First-principles data

Task: estimate the r²SCAN+rVV10 result for a C atom (in C3H9Si; bonded to 3 H and Si; one of 3 alike) of reacted SiMe3Cl (split into C3H9Si (on O) and Cl (on Hf)) on hydroxylated monoclinic HfO2 (001) facet with 7.6 μ-OH groups per nm² (0.95 nm⁻² coverage) (remark: other products may be lower).
Answer: shortest bond length C-H 1.09 Å, longest bond length C-H 1.10 Å, bond length C-Si 1.87 Å and height above the adsorbate-free surface's top heavy atom 1.7 Å

Q: What does optB88-vdW//rev-vdW-DF2 give for the reaction CH2CH2CH2C* → CHCH2CH2C* + H* on Ir(111) (remark: the same calculation in rev-vdW-DF2 missed its lab check)?
A: The activation barrier from the adsorbed reactant is 0.61 eV.

Task: estimate the r²SCAN on r²SCAN+rVV10 geometries result for the reaction Hf-N + NH3 → Hf-NH2 + H-N of one molecule with one Hf-N bond in vitreous Hf2Si2O5N2 (for cleavage of one representative 2 Å bond between the attacked Hf, bound to 5 O and 1 N, and the leaving N, bridging 2 Si and 1 Hf at 100° and 139° to the bond) (remark: the same calculation in r2SCAN+rVV10 missed its lab check on reaction energies; a learned potential made the glass; other bonds change too; the search is unsure in glasses with a metal; the attacked bond doesn't fully break).
Answer: reaction energy (from the free gas and the empty glass, negative if favourable) 0.61 eV

Q: What does transition-state theory on HSE06-D3(BJ)//r²SCAN+rVV10 give for the reaction N-AlEt2* + NH3 + NH3 → N-AlEt(NH2)* + C2H6 + NH3 (co-reactant's ligand exchange; following N-H* + AlEt3 → N-AlEt2* + C2H6; the grafted Al is bonded to one N and one NH2 of the surface) on AlN(10-10) with Al-NH2 and N-H surface groups, one on each top Al and N atom (0.93 nm² surface cell) (remark: r2SCAN+rVV10 missed its lab check on barriers; a higher saddle may lie on the way; a lower path may exist)?
A: The log10 of the rate constant of crossing the barrier in s⁻¹ (from the adsorbed state, 100 °C) is -14.0, the log10 of the rate constant of crossing the barrier in s⁻¹ (from the adsorbed state, 200 °C) is -8.9, the log10 of the rate constant of crossing the barrier in s⁻¹ (from the adsorbed state, 300 °C) is -5.5 and the log10 of the rate constant of crossing the barrier in s⁻¹ (from the adsorbed state, 400 °C) is -3.2.

Q: What does rev-vdW-DF2 on r²SCAN+rVV10 geometries give for one Ar atom in amorphous Si4O5N2 (at one cell's bottleneck, in a ring of 6 Si, 3 N and 3 O atoms, centred 2.01 Å from the nearest atom of the undisturbed glass, closest contact Ar to O 2.62 Å) (remark: not checked against measurements; a learned potential made the glass)?
A: The barrier to permeation (highest point of the easiest path through the glass, relative to the free gas) is 1.81 eV and the barrier to diffusion (highest point of the easiest path through the glass, relative to the lowest site) is 2.05 eV.

Q: What does PBEsol give for a free-standing 4.99 nm thick (110) film of CoAl [Pm-3m] (25 atomic layers, 300 K, current along [1-10]) (remark: not checked against measurements)?
A: The ballistic conductance per width is 24.5 G₀/nm, the ballistic conductance per cross-sectional area is 0.380 ×10¹⁵ S/m², the ratio to the bulk's ballistic conductance per area is 0.871 and the ratio to the bulk's conductivity (at the same constant relaxation time) is 0.741.

Task: estimate the PBE0-D3(BJ)//ωB97X-D3(BJ) result for the gas-phase dissociative electron attachment e⁻ + InMe2(OCH2CF3) → InMe(OCH2CF3) + CH3⁻ (remark: not checked against measurements).
Answer: thermochemical threshold energy at 0 K 2.65 eV

Task: estimate the RPBE//rev-vdW-DF2 result for cyclo[CH2CH2CH2CHCHCH] adsorbed on Si-terminated C54-TiSi2(111) (remark: the same calculation in rev-vdW-DF2 missed its lab check).
Answer: formation energy (against CH4(g) and H2(g)) 6.85 eV

Task: estimate the PBEsol (partly with r²SCAN force constants) + T-matrix and Boltzmann transport result for the point defect C_Ga in cubic gallium monoarsenide (q = -1, n_def = 1 × 10²⁰ cm⁻³, no scattering by free carriers) (remark: the same calculation in r2SCAN missed its lab check on dopants that give free carriers; the defect's scattering is probably a little low; from a small supercell, whose images affect the defect strongly; the force constants are rough).
Answer: mean phonon-defect scattering rate from the force-constant change alone (0.5 THz) 0.070 ns⁻¹, mean phonon-defect scattering rate from the force-constant change alone (1 THz) 1.4 ns⁻¹, mean phonon-defect scattering rate from the force-constant change alone (1.5 THz) 13 ns⁻¹, mean phonon-defect scattering rate from the force-constant change alone (2 THz) 30 ns⁻¹, mean phonon-defect scattering rate from the force-constant change alone (3 THz) 20 ns⁻¹ and mean phonon-defect scattering rate from the force-constant change alone (4 THz) 21 ns⁻¹

Task: estimate the B2GP-PLYP-D3(BJ)//ωB97X-D3(BJ) result for the gas-phase dissociative electron attachment e⁻ + PhNHMe → Ph⁻ + NHMe (parent molecule: N-methylaniline) (remark: not checked against measurements).
Answer: thermochemical threshold energy at 0 K 3.21 eV

Task: estimate the r²SCAN+rVV10 result for AsH3 on mono-F-terminated Si(100)-(2×1), both dimer atoms carrying one F each (0.85 intact molecules per nm²) (remark: not checked against measurements).
Answer: adsorption energy (negative if bound) -0.28 eV

Q: What does rev-vdW-DF2 on r²SCAN+rVV10 geometries give for one H2 molecule in amorphous Si46N32C26H28 (SiCN:H, [H] = 21 at.%) (most favorable site in one cell, center to nearest glass atom 2.15 Å before insertion, shortest contact after insertion 2.15 Å for H–H) (remark: not checked against measurements; the glass is a bond-switching model; for the intact gas, which may also react with the glass)?
A: The solution energy (from the free gas, negative if bound) is -0.12 eV.